PBEsol ΔSCF on r2SCAN+rVV10 geometries run on hydroxylated α-Al2O3 (0001) facet with bridge-bonded OH at a surface concentration of 15.3/nm², surface O atom (bonded to H and 2 Al, and to Mg of the adsorbate; donating 2 H bonds to O; 0.1 Å above the adsorbate-free surface's top heavy atom; one of 2 alike) beside intact adsorbed MgCp2, coverage 0.73 per nm² (remark: its lab check passed, but had no case like this; partly dissociated, with a bond stretched by over 18%) finished: BE(O 1s) relative to E_vac of the surface prior to adsorption (single-line experimental calibration) = 535.94 eV, O 1s binding energy shift relative to the substrate peak = 1.60 eV
PBEsol at r2SCAN's lattice run on diamond cubic Si, Te_Si-B_Si, charge +1, C3v symmetry, local vibrational mode: the only one, 2-fold degenerate finished: harmonic vibrational frequency (64-site supercell, single k-point) = 642 cm^-1
HSE06 on r2SCAN geometries run on amorphous 2:1:1 indium-gallium-zinc oxide, O atom (bonded to 2 In and 2 Zn; 3.97 Å from the defect) at an O vacancy (charge 0; the missing O was bonded to 1 Ga and 2 Zn; nearest metals Ga at 1.6 Å, Zn at 1.6 Å, Zn at 2.8 Å, Zn at 3.0 Å and Zn at 3.3 Å) (remark: such values missed their lab check; a learned potential made the glass) finished: oxygen-17 quadrupolar coupling C_Q = 1.73 MHz
RPBE on rescaled rev-vdW-DF2 geometries run on interstitial O in the subsurface of Al-terminated Al3Ti(110), the most weakly bound atom of an adsorbed layer of 10.0 O atoms/nm² (7 per cell), with the others left on the surface, most stable site 2.15 to 5 Å deep (remark: the same calculation in rev-vdW-DF2 missed its lab check on pure metals; the layer reconstructs the surface, and other reconstructions may be lower; reference state: metastable, as a structure with one of the layer's atoms under the surface lies lower) finished: energy relative to the O adatom = 1.64 eV